rev-vdW-DF2 predicts that CH2CH(CH2)O adsorbed on the Ir(100) surface has a shortest adsorbate-to-substrate C–Ir bond distance of 2.11 Å, a shortest adsorbate-to-substrate O–Ir bond distance of 2.11 Å, a maximum C-H bond length within the adsorbate of 1.11 Å, an intramolecular C–C bond length of the adsorbed species of 1.51 Å and a d(C–O) in the adsorbate of 1.47 Å.